Task: estimate the rev-vdW-DF2 result for Cr8AlIn (P-1) (remark: not the ground state; doubtful: it includes the strain energy of another functional's geometry).
Answer: formation energy referenced to the I4/m phases of Cr4Al and Cr4In 15.26 meV atom⁻¹